Q: What does HSE06 + spin-orbit coupling give for an InAlP (In content 25%)/AlPSb (Sb content 31.25%) heterostructure, pseudomorphic on GaAs(001)?
A: The conduction band step from the first layer to the second layer is 0.067 eV, the valence band step from the second layer to the first layer is -0.691 eV, the computed energy gap of the first layer is 2.049 eV and the computed energy gap of the second layer is 1.424 eV.

Q: What does HSE06 + spin-orbit coupling give for an InAs/Al0.125Ga0.875As0.25Sb0.75 heterostructure, pseudomorphic on InAs(001)?
A: The conduction band step from the first layer to the second layer is 0.695 eV, the valence band step from the second layer to the first layer is -0.476 eV, the computed energy gap of the first layer is 0.300 eV and the computed energy gap of the second layer is 0.519 eV.